DFT results

DFT-HSE06 predicts that V_Ta⁰ in Ta₂Nb₅ intermetallic (space group I4/mmm, #139) (35-atom supercell, Nb-rich conditions) (remark: doubtful: it includes the strain energy of another functional's geometry) has a ΔEf of 3.08 eV.
DFT-PBEsol predicts that V_N⁰ (next to 2 In and 4 Sc) in Sc₃In₂AlN₆ (scandium indium aluminum nitride) (space group P2/m, #10) (24-atom host supercell, chemical potentials taken from the elemental phases) has a ΔEf of 2.43 eV.
DFT-PBEsol gives a neutral Ag-on-Al antisite in ScAgCuAl (space group F-43m) (32-atom cell, from the pure elements) a ΔEf of 0.85 eV.
N12 gives V_S⁰ in NpS (neptunium sulfide) (space group Pm3̄m, #221) (32-atom supercell, Np-rich conditions) (remark: doubtful: it includes the strain energy of another functional's geometry) a ΔEf of 1.68 eV.
DFT-PBEsol gives V_Nb⁰ (14-fold site) in Nb₅B₂As (space group Fmmm, #69) (32-atom host supercell, chemical potentials taken from the elemental phases) a ΔEf of 3.22 eV.
rMS-RPBEl gives a neutral O vacancy (site 2 of 2) in Sr2AlNbO6 (space group I4/m) (40-atom cell, from the pure elements) (remark: doubtful: it includes the strain energy of another functional's geometry) a ΔEf of 6.11 eV.
DFT-HSE06 gives V_Sn⁰ (site 1 of 3) in SnGeTe₂ (space group C2, #5) (36-atom host supercell, chemical potentials taken from the elemental phases) (remark: doubtful: it includes the strain energy of another functional's geometry) a ΔEf of 1.03 eV.
MS-PBEl predicts that V_Se⁰ (site 5 of 6) in a sheet of TiSnSSe₃ (36-atom host supercell, chemical potentials taken from the elemental phases) (remark: doubtful: it includes the strain energy of another functional's geometry) has a ΔEf of 0.40 eV.
DFT-PBEsol predicts that V_Sr⁰ (next to 4 S and 2 Se) in Sr₅SSe₄ (space group I4/mmm, #139) (30-atom host supercell, chemical potentials taken from the elemental phases) has a ΔEf of 7.18 eV.
DFT-PBEsol gives Se_Tl⁰ in Ni₂TlSe₂ (nickel thallium selenide) (space group I4/mmm, #139) (25-atom host supercell, chemical potentials taken from the elemental phases) a ΔEf of 1.15 eV.
rVV10 predicts that a neutral O interstitial in CdSn3Zn2O6 (space group Cm) (24-atom cell, from the pure elements) has a ΔEf of -0.96 eV.
DFT-HSE06 gives V_U⁰ in Cs₂UO₂Cl₄ (space group C2/m, #12) (36-atom host supercell, chemical potentials taken from the elemental phases) (remark: doubtful: it includes the strain energy of another functional's geometry) a ΔEf of 17.20 eV.
DFT-HSE06 predicts that Oᵢ⁰ in InAl₅P₂Sb₄ (space group P1, #1) (36-atom host supercell, chemical potentials taken from the elemental phases) (remark: doubtful: it includes the strain energy of another functional's geometry) has a ΔEf of -2.73 eV.
PET-OMAD-S (machine-learned potential) predicts that Cu_Mg⁰ in Mg₂Pt₅Cu intermetallic (space group I4/mmm, #139) (32-atom host supercell, chemical potentials taken from the elemental phases) has a ΔEf of 1.76 eV.
DFT (LDA) predicts that Bᵢ⁰ in Mg₅Pt₆Ni intermetallic (space group Immm, #71) (36-atom host supercell, chemical potentials taken from the elemental phases) (remark: doubtful: it includes the strain energy of another functional's geometry) has a ΔEf of -0.76 eV.
PET-OMat-S (machine-learned potential) gives V_In⁰ in BaInGe (barium indium germanide) (space group P3m1, #156) (27-atom host supercell, chemical potentials taken from the elemental phases) a ΔEf of 0.79 eV.